Simulation summary

aqueous [Au(C2H7NO)(OH)], linear, singlet, ligand bound by 1 amine N, protonated at alcohol O; ligand, in any protonation state: ethanolamine / ωB97M-V/SMD//B3LYP-D4 with no outer waters / intrinsic atomic orbital charge on Au 0.44 e / intrinsic atomic orbital charge on the ethanolamine ligand 0.26 e / intrinsic atomic orbital charge on the hydroxide ligand -0.70 e / intrinsic atomic orbital charge on the most positive H 0.411 e